Formula, Space group, Theory, "E_mix (ref. SnGeSi and PbGeSi, both C2/m) [meV atom⁻¹]"
SnPbGe2Si2, P-1, HSE, 4.689